DFT results

[r²SCAN] IrO4Ta (space group #12), (100) surface plane, 17.8 Å thick film: E_vac − E_CBM = 5.47 eV
[r²SCAN+D4] ClCsHORb (space group #8), (010) surface plane, 12.9 Å thick film: E_vac − E_CBM = 0.97 eV
[HSEsol] FI2La, Bi_La in a sheet, on 1 of 9 sublattice sites: E_vac − E_CBM = 3.37 eV
[r²SCAN] Al4CO4 (space group #36), (110) surface plane, 9.6 Å thick film: E_vac − E_CBM = 3.82 eV
[r²SCAN+rVV10] HfS8Zr3 (space group #166), atomically thin sheet, number of layers: 3: E_vac − E_CBM = 5.40 eV
[BEEF-vdW] O6SnTa2 (space group #12), (110) surface plane, 10.6 Å thick film: E_vac − E_CBM = 4.56 eV
[r²SCAN+D3(BJ)-ATM] NaO (space group Cmce), (110) surface, 4.3 Å film: E_vac − E_CBM = 0.93 eV
[GGA-PBEsol] Br6SrTh, S_Br (next to 2 Th) in a sheet, on 1 of 24 sublattice sites (remark: doubtful): E_vac − E_CBM = 6.24 eV
[r²SCAN] wurtzite BP, (10-10) surface plane, 13.8 Å thick film: E_vac − E_CBM = 4.42 eV
[optB88-vdW] N2O6Pd (space group #14), atomically thin sheet, number of layers: 2: E_vac − E_CBM = 5.61 eV
[GGA-PBEsol] Bi2MgSn (space group #122), (110) surface plane, 9.5 Å thick film: E_vac − E_CBM = 4.23 eV
[SG4] Hg4MgSTe4 (space group #119), (100) surface plane, 6.8 Å thick film: E_vac − E_CBM = 4.23 eV
[r²SCAN] AgCl5K4 (space group #79), (100) surface plane, 19.1 Å thick film: E_vac − E_CBM = 1.79 eV
[LDA] InSSb3Te5 (space group #8), atomically thin sheet, number of layers: 3 (remark: doubtful): E_vac − E_CBM = 5.13 eV
[LDA] GaInTe2 (space group #156), atomically thin sheet, number of layers: 2 (remark: doubtful): E_vac − E_CBM = 4.40 eV
[HSE] AgNbSe3 (space group #63), (100) surface plane, 6.9 Å thick film: E_vac − E_CBM = 4.94 eV
[GGA-PBEsol] Hg3Se4Zn (space group #121), (100) surface plane, 12.0 Å thick film: E_vac − E_CBM = 5.33 eV
[HSE] Br3Sc, atomically thin sheet: E_vac − E_CBM = 3.62 eV
[LDA] GaAlP2 (space group R-3m), (11-20) surface, 9.6 Å film: E_vac − E_CBM = 4.51 eV
[r²SCAN] triclinic CuO4W (space group #2), (110) surface plane, 6.9 Å thick film (remark: not the ground state): E_vac − E_CBM = 6.06 eV
[r²SCAN+D3(BJ)] CaCl2 (space group #136), (101) surface plane, 10.4 Å thick film: E_vac − E_CBM = 1.68 eV
[TASK] orthorhombic As2Si (space group #55), atomically thin sheet, thickness 1 layer: E_vac − E_CBM = 3.33 eV
[HSE06+D3(BJ)] O6Sb2U (space group #12), atomically thin sheet, number of layers: 2: E_vac − E_CBM = 3.39 eV
[mBEEF] C4Ge3Si (space group #8), (010) surface plane, 13.0 Å thick film: E_vac − E_CBM = 5.09 eV